Simulation summary

Calculations on the splitting of the silicon model compound SiH(SiH₃)₂-SiH₃ at the Si-Si bond by the F⁻ anion in water (1 further explicit water, etchant at 1 mol/L, associative path) with DLPNO-CCSD(T)/CBS//B3LYP-D4 plus ωB97M-V/SMD solvation (remark: this method missed its lab check; with so few waters the barrier may be far off) yield a Gibbs energy barrier at 25 °C (largest rise from the reactants or any minimum reached first) of 83.9 kJ/mol and a log10 of the Eyring rate per bond in s⁻¹ (25 °C, 1 mol/L of etchant) of -1.9.
Calculations on neutral Si–N hydrolysis of Si(NH₂)₃-NH₂ (Si3N4 cluster model) in water (+2 explicit H2O, pure H2O, associative) with LC-ωPBE-D3(BJ)/SMD//B3LYP-D4 (remark: this method missed its lab check; ωB97M-V's Si-N barriers are far below those from measured etch rates) yield a Gibbs energy barrier at 25 °C (largest rise from the reactants or any minimum reached first) of 79.9 kJ/mol and a log10 of the Eyring rate per bond in s⁻¹ (25 °C, in pure water) of -1.2.
With r2SCAN-D4/SMD//B3LYP-D4, we obtain for the aqueous cleavage of the Si-Ge bond of SiH(GeH3)2-GeH3 (a cluster model of SiGe) by OH⁻ with N(CH3)4⁺ (3 further explicit waters, etchant at 1 mol/L, its parts already together, associative path) (remark: this method missed its lab check; ωB97M-V's barriers for Ge and SiGe are far above those from measured etch rates) a Gibbs energy barrier at 25 °C (largest rise from the reactants or any minimum reached first) of 51.6 kJ/mol and a log10 of the Eyring rate per bond in s⁻¹ (25 °C, 1 mol/L of preassociated etchant) of 3.8.
Calculations on Ge-H cleavage, GeH(SiH₃)₂-H cluster for SiGe, acid hydrolysis with H₃O⁺, aqueous (3 more waters included explicitly, 1 mol dm⁻³ etchant, proceeds directly with no adduct) with ωB97M-V/SMD//B3LYP-D4 (remark: this method missed its lab check; ωB97M-V's barriers for Ge and SiGe are far above those from measured etch rates) yield a Gibbs energy barrier at 25 °C (largest rise from the reactants or any minimum reached first) of 148.3 kJ/mol, a log10 of the Eyring rate per bond in s⁻¹ (25 °C, 1 mol/L of etchant) of -13.2 and a log10 of the second-order Eyring rate constant per bond in L mol⁻¹ s⁻¹ (25 °C, dilute limit) of -13.2.